Computed values

According to hybrid DFT (HSE06), La3TiO4Cl5 (Pnma) has a maximum first-shell La–neighbour separation r_max of 2.292 Å.
According to DFT (r2SCAN), LaIrPd (Imma) has a maximum first-shell La–neighbour separation r_max of 3.392 Å.
According to DFT (r2SCAN), La4PdPt3Si4 (C2) (-1% biaxial strain in the (001) plane) has a maximum first-shell La–neighbour separation r_max of 3.316 Å and a (001) out-of-plane strain of 1.087 %.
At the DFT (r2SCAN) level, La2Mo2C3 (C2/m) (-1.5% biaxial strain in the (100) plane) shows a maximum first-shell La–neighbour separation r_max of 2.736 Å and a (100) out-of-plane strain of 1.219 %.
According to DFT (r2SCAN), La4Pd3Rh (P-1) (+2% biaxial strain in the (001) plane) has a maximum first-shell La–neighbour separation r_max of 3.326 Å and a (001) out-of-plane strain of -2.466 %.
According to hybrid DFT (HSE06), La2ScInO6 (P2_1/c) (at 3 GPa) has a maximum first-shell La–neighbour separation r_max of 2.939 Å and a volume change of -1.753 %.
At the DFT-PBEsol level, lanthanum cobaltite (Imma) (at 6 GPa) shows a maximum first-shell La–neighbour separation r_max of 2.478 Å and a volume change of -2.929 %.
According to DFT-PBEsol, La4Rh2Cu3Au (Cm) (-1% biaxial strain in the (001) plane) has a maximum first-shell La–neighbour separation r_max of 3.355 Å and a (001) out-of-plane strain of 1.231 %.